Calculated properties

non-crystalline CaMgSi2O6, one N2 molecule, at one cell's bottleneck, in a ring of 1 Ca, 1 Mg, 4 Si and 6 O atoms, centred 1.71 Å from the nearest atom of the undisturbed glass, closest contact N to Ca 2.47 Å | transition-state theory on r²SCAN+rVV10 (remark: not checked against measurements; a learned potential made the glass; bonds of the glass change; uncertain by an order of magnitude or more; a real film may be far more permeable) | log10 of the permeability in mol/(m s Pa) (that cell's, dilute gas, 25 °C) -48.7 | log10 of the permeability in mol/(m s Pa) (that cell's, dilute gas, 200 °C) -36.4 | log10 of the permeability in mol/(m s Pa) (that cell's, dilute gas, 400 °C) -30.1 | log10 of the permeability in mol/(m s Pa) (that cell's, dilute gas, 900 °C) -23.6
non-crystalline GeSe2, one Kr atom | transition-state theory on r²SCAN on r²SCAN+rVV10 geometries (remark: not checked against measurements; a learned potential made the glass; uncertain by an order of magnitude or more; a real film may be far more permeable; in some cells one of the path's saddles is unconfirmed, so the barrier may be too low) | log10 of the permeability in mol/(m s Pa) (dilute gas, 25 °C, median over 5 cells) -34.4 | log10 of the permeability in mol/(m s Pa) (dilute gas, 200 °C, median over 5 cells) -26.9 | log10 of the permeability in mol/(m s Pa) (dilute gas, 400 °C, median over 5 cells) -23.0
non-crystalline Ta2O5, one Ne atom, at one cell's bottleneck, in a ring of 5 Ta and 5 O atoms, centred 1.72 Å from the nearest atom of the undisturbed glass, closest contact Ne to O 2.23 Å | transition-state theory on r²SCAN+rVV10 (remark: not checked against measurements; a learned potential made the glass; the top is approximate, as no saddle converged; uncertain by an order of magnitude or more; a real film may be far more permeable) | log10 of the permeability in mol/(m s Pa) (that cell's, dilute gas, 25 °C) -37.0 | log10 of the permeability in mol/(m s Pa) (that cell's, dilute gas, 200 °C) -28.5 | log10 of the permeability in mol/(m s Pa) (that cell's, dilute gas, 400 °C) -24.2
non-crystalline Hf2Si2O5N2, one Ar atom | transition-state theory on rev-vdW-DF2 on r²SCAN+rVV10 geometries (remark: not checked against measurements; a learned potential made the glass; uncertain by an order of magnitude or more; a real film may be far more permeable; in some cells what the saddle joins is unconfirmed, or the top is approximate, as no saddle converged) | log10 of the permeability in mol/(m s Pa) (dilute gas, 25 °C, median over 5 cells) -71.8 | log10 of the permeability in mol/(m s Pa) (dilute gas, 200 °C, median over 5 cells) -50.6 | log10 of the permeability in mol/(m s Pa) (dilute gas, 400 °C, median over 5 cells) -39.9 | log10 of the permeability in mol/(m s Pa) (dilute gas, 900 °C, median over 5 cells) -29.0
non-crystalline MgSiO3, one Ne atom, at one cell's bottleneck, in a ring of 3 Mg, 3 Si and 6 O atoms, centred 1.6 Å from the nearest atom of the undisturbed glass, closest contact Ne to Mg 2.13 Å | transition-state theory on r²SCAN+rVV10 (remark: not checked against measurements; a learned potential made the glass; uncertain by an order of magnitude or more; a real film may be far more permeable) | log10 of the permeability in mol/(m s Pa) (that cell's, dilute gas, 25 °C) -46.7 | log10 of the permeability in mol/(m s Pa) (that cell's, dilute gas, 200 °C) -34.7 | log10 of the permeability in mol/(m s Pa) (that cell's, dilute gas, 400 °C) -28.6 | log10 of the permeability in mol/(m s Pa) (that cell's, dilute gas, 900 °C) -22.4
amorphous SiO_x network with stoichiometry x = 1.5 (represented by Si44O66), one HF molecule | transition-state theory on r²SCAN on r²SCAN+rVV10 geometries (remark: not checked against measurements; the glass is a bond-switching model; may hold only below about 10^2 Pa; uncertain by an order of magnitude or more; a real film may be far more permeable; in some cells a lower path may be missing) | log10 of the permeability in mol/(m s Pa) (dilute gas, 25 °C, median over 5 cells) -19.6
non-crystalline HfAl2O5, one Kr atom | transition-state theory on PBE0-D3(BJ) on r²SCAN+rVV10 geometries (remark: not checked against measurements; a learned potential made the glass; uncertain by an order of magnitude or more; a real film may be far more permeable; in some cells one of the path's saddles is unconfirmed, so the barrier may be too low, or a lower path may be missing) | log10 of the permeability in mol/(m s Pa) (dilute gas, 25 °C, median over 5 cells) -123.9 | log10 of the permeability in mol/(m s Pa) (dilute gas, 200 °C, median over 5 cells) -83.5 | log10 of the permeability in mol/(m s Pa) (dilute gas, 400 °C, median over 5 cells) -63.0
non-crystalline La2Si2O7, one H2O molecule, at the migration bottleneck of one glass model, centred 1.57 Å from the nearest atom before gas insertion, tightest contact 1.39 Å from guest H to host O | transition-state theory on r²SCAN+rVV10 (remark: not checked against measurements; a learned potential made the glass; bonds of the glass change; may hold only below about 10^-4 Pa; for the intact gas, which may also react with the glass; what the saddle joins is unconfirmed; the barrier is only a lower bound for its path; a lower path may be missing; uncertain by an order of magnitude or more; a real film may be far more permeable) | log10 of the permeability in mol/(m s Pa) (that cell's, dilute gas, 25 °C) -29.0
amorphous ZrSiO4, one H2 molecule | transition-state theory on rev-vdW-DF2 on r²SCAN+rVV10 geometries (remark: not checked against measurements; a learned potential made the glass; uncertain by an order of magnitude or more; a real film may be far more permeable) | log10 of the permeability in mol/(m s Pa) (dilute gas, 25 °C, median over 5 cells) -32.1 | log10 of the permeability in mol/(m s Pa) (dilute gas, 200 °C, median over 5 cells) -25.2 | log10 of the permeability in mol/(m s Pa) (dilute gas, 400 °C, median over 5 cells) -21.6 | log10 of the permeability in mol/(m s Pa) (dilute gas, 900 °C, median over 5 cells) -18.0